Simulation summary

Task: estimate the r2SCAN+rVV10 result for monoclinic Y$_4$GeSb$_2$As [#10].
Answer: band center ε_4p − E$_F$ of occupied As states -2.08 eV